{"compound": "W(110), with half a layer of O in threefold hollows (2×1)", "system": "surface W atom (bonded to O and 10 W, and to In of the adsorbate; 1.2 Å below the adsorbate-free surface's top heavy atom; one of 2 alike) beside the adsorbed product of the step InMe3 → InMe2* + Me*, coverage 0.88 per nm²", "method": "PBEsol ΔSCF on r2SCAN+rVV10 geometries", "remark": "its lab check passed, but had no case like this; the product may have lower forms", "core-level W 4f7/2 binding energy (from the Fermi level, calibrated to one measured line) [eV]": 31.42, "core-level W 4f7/2 binding-energy shift (relative to the substrate's own line) [eV]": 0.03}